First-principles data

Calculations on trigonal TiP2O6F2 [P-3m1, no. 164] ((0001) in-plane biaxial strain of -1.5%) with HSE06+D3 yield a V/N of 12.8 Å³/atom. With HSE06+D3(BJ), we obtain for AsPO2F2 [P1] a V/N of 15.5 Å³/atom.